With r2SCAN+D4, we obtain for orthophosphoric acid [Cm, #8] a m_e* of 0.50 mₑ.